Computed values

At the r²SCAN+rVV10 level, Y2MnTe4 (Fd-3m) shows an average electron effective mass of 0.40 m₀. At the DFT-r2SCAN level, CuFO2Sr2 (R-3m) shows an average electron effective mass of 0.87 m₀. According to r²SCAN+rVV10, strontium cadmium arsenide (SrCd2As2) (P-3m1) has an average electron effective mass of 0.09 m₀. According to DFT-r2SCAN, Sm3FeAlS7 (P63) has an average electron effective mass of 5.50 m₀. According to r²SCAN+U+rVV10, potassium copper vanadium chloride (KCuVCl6) (C2) has an average electron effective mass of 8.80 m₀. According to DFT-r2SCAN, BaEr2O10Si3 (P2_1/m) has an average electron effective mass of 0.47 m₀. According to r²SCAN+U+rVV10, Mo2OCl8 (C2/m) has an average electron effective mass of 3.50 m₀. At the r²SCAN+U level, iron gold fluoride (FeAuF6) (R-3) shows an average electron effective mass of 3.40 m₀.